DFT results

LDA predicts that Ti3SiC (space group Pm-3m) has a density of states within about 0.2 eV of the Fermi level of 1.004 states/eV per atom.

PET-OMat-S (machine-learned potential) predicts that InTlThF6 (space group P-6) has a volume of 18.0 Å³/atom.

HSE06 gives Ge4RuP4 (space group P1) (+3% equibiaxial strain in (001)) a lattice constant a of 5.218 Å, a lattice constant b of 5.938 Å, a lattice constant c of 6.272 Å, a density of 5.071 g/cm³, a mean distance to the nearest neighbour of 2.362 Å and a shortest distance from P to its first shell of neighbours of 2.327 Å.

MACE-MPA-0 (machine-learned potential) predicts that Pd2HfAl (space group P4/mmm) (remark: without LO-TO splitting) has a top optical phonon of 248 cm-1.